Simulation summary

With r²SCAN with semicore states, we obtain for a Ga atom (bonded to 5 O at 1.91 to 1.98 Å) in a-InGaZnO4 (cooling rate 3 K/ps) (quenched, defect-free, sample ID 4) (remark: such values missed their lab check; a learned potential made the glass; the sign means little, as η is near 1) a NQCC C_Q for Ga-71 of 11.3 MHz.